{"compound": "Mg3CdO4", "space_group": "Pmm2, No. 25", "method": "HSE06", "volume [Å³/atom]": 12.9}